DFT results

Compound & Space group & Method & Mean atomic volume [Å³ per atom] \\
\hline
AlCo$_{2}$Si$_{2}$ & P$\bar{3}$m1 & r2SCAN meta-GGA & 12.0 \\
AgAu$_{2}$Sn$_{2}$ & P$\bar{3}$m1 & AM05 & 21.8 \\